Calculated properties

HgPbP14 in Pnma, C on P's site, site 4c at 0.09 0.25 0.39 by r2SCAN with HSE06 band edges (remark: further charges may be stable) → (0/-1) thermodynamic transition level above the valence band edge 0.67 eV, (0/-1) thermodynamic transition level below the conduction band edge 1.37 eV
α-PbO2-type GeO2, O vacancy by HSE06 (remark: further charges may be stable) → (+2/0) thermodynamic transition level above the valence band edge 2.86 eV, (+2/0) thermodynamic transition level below the conduction band edge 1.11 eV
CaF2 in Fm-3m, migration of the H interstitial, fluorite-type, -1 charge state by r2SCAN → energy barrier for three-dimensional migration 0.60 eV
HgAg2SiS4 in Pmn2_1, Ag vacancy, at the chemical potential limit most favorable to the defect by r2SCAN with HSE06 band edges → formation energy with the Fermi level at midgap 0.10 eV
Sc2Ti2GeSi in P4mm, neutral Ti vacancy, Ti-rich by r2SCAN → formation energy 2.44 eV
Be5Fe in F-43m, (110) facet, top layer 2 Be, then FeBe3 and, on the other side, top layer FeBe3, then 2 Be by r2SCAN → average surface energy of the two slab faces 2.24 J/m^2, mean surface stress (fxx + fyy)/2 (tension positive) 1.6 N/m
ordered Cd0.8Zn0.2Se in R3m, F incorporated on the Se sublattice, position 3a, x/a = 0, y/b = 0, z/c = 0.65 by HSE06 → (+1/0) thermodynamic transition level above the valence band edge 1.55 eV, (+1/0) thermodynamic transition level below the conduction band edge 0.02 eV
PaRbS3 in Pm-3m, W incorporated on the Pa sublattice by r2SCAN+rVV10 with HSE06 band edges → ZPL for capture of a valence-band hole (initial charge state -2) 1.12 eV, Franck–Condon shift for hole capture at charge -2 0.23 eV, ⟨ħω⟩ (h⁺ capture, initial q = -2) 43 meV, lower-bound Huang-Rhys factor for capture of a hole by the defect with charge -2 5.4, ΔEb (classical, nonradiative hole capture, q = -2) 0.86 eV, peak photon energy emitted if hole capture by the -2 charge state is radiative 0.89 eV
K3NS2O6·H2O in P-1, (01-1) facet, top layer O, then 2 O, from the bulk band edges by r2SCAN → E_vac − E_CBM 0.34 eV
Ca3Ge4 in P63/m, In on Ge's site, site 6h at 0.37 0.06 0.25 by r2SCAN with HSE06 band edges → number of unpaired electrons per defect of charge 0 1, number of unpaired electrons per defect of charge -1 0.00
CaZn2As2 in P-3m1, interstitial As, in the growth that favours it most by r2SCAN with HSE06 band edges → formation energy in the +3 charge state with the Fermi level at the valence band maximum 3.37 eV, formation energy in the +2 charge state with the Fermi level at the valence band maximum 3.19 eV, formation energy in the +1 charge state with the Fermi level at the valence band maximum 3.15 eV, formation energy in the 0 charge state with the Fermi level at the valence band maximum 3.22 eV, formation energy in the -1 charge state with the Fermi level at the valence band maximum 3.48 eV
Si-I, Fe interstitial defect by r2SCAN with HSE06 band edges → number of unpaired electrons per defect of charge +1 3, number of unpaired electrons per defect of charge 0 2
PtMgSr3O6 in R-3c, (01-12) facet, top layer O, then SrMg, from the bulk band edges by r2SCAN → VBM depth below vacuum 4.35 eV
monoclinic BaSi2O5, (001) facet, top layer a half layer of Ba, then O by r2SCAN → surface relaxation Δz of the outer Ba atoms (relative to the slab center, outward positive) -0.21 Å
3C-SiC in F-43m, C on Si's site, in the growth that favours it most by r2SCAN with HSE06 band edges → formation energy with the Fermi level at midgap 3.31 eV
Al2Ta3C in P4_132, (100) facet, top layer TaC, then Al and, on the other side, top layer Al, then Ta by r2SCAN → average surface energy of the two slab faces 2.88 J/m^2, mean surface stress (fxx + fyy)/2 (tension positive) 2.4 N/m